Computed values

Within r2SCAN+D3(BJ), Zr2O (#162) is found to have an energy of formation of -2.04 eV per atom.

Within DFT (LDA), InAl4AsPSb3 (Cm) (remark: doubtful: it includes the strain energy of another functional's geometry) is found to have an energy of formation of -0.24 eV per atom.

ordered Al3Mo0.5W0.5Co2 (#139) was studied in DFT-r2SCAN, where its energy of formation equals -0.36 eV per atom.

Nb3Se2 (#166) was studied in BEEF-vdW, where its energy of formation equals -0.15 eV per atom.

Within DFT (LDA), CoNbP (#189) (remark: doubtful: it includes the strain energy of another functional's geometry) is found to have an energy of formation of -0.95 eV per atom.

Within BEEF-vdW, Hg3Mg3S4Se2 (#99) is found to have an energy of formation of -0.60 eV per atom.

Zr2Pt2GaAs (I-42d) was studied in PET-OMat-S (machine-learned potential), where its energy of formation equals -0.99 eV per atom.

ordered Ta0.5Nb0.5Ti0.5Hf1.5Si2 (#6) was studied in DFT-r2SCAN, where its energy of formation equals -0.82 eV per atom.

ordered HgS0.5Se0.25Te0.25 (#160) was studied in SCAN (remark: doubtful: it includes the strain energy of another functional's geometry), where its energy of formation equals -0.15 eV per atom.

Within PET-MAD-S 1.6 (machine-learned potential), Ga5Sb3Se3 (#25) is found to have an energy of formation of -0.41 eV per atom.

Within DFT-HSE06, Al3PBi2 (#156) (remark: doubtful: it includes the strain energy of another functional's geometry) is found to have an energy of formation of -0.15 eV per atom.

CaLaSi2 (Pmc21) was studied in WC (remark: doubtful: it includes the strain energy of another functional's geometry), where its energy of formation equals -0.66 eV per atom.

AlHg2AgTe4 (#121) was studied in DFT (LDA) (remark: doubtful: it includes the strain energy of another functional's geometry), where its energy of formation equals -0.21 eV per atom.

Within DFT-r2SCAN, Hg2CdSe2Te (#36) is found to have an energy of formation of -0.37 eV per atom.

Within DFT-PBEsol, Hg3Pb3S4Se2 (#156) is found to have an energy of formation of -0.25 eV per atom.

Within r2SCAN+rVV10, RuMo2Ti (#71) is found to have an energy of formation of -0.24 eV per atom.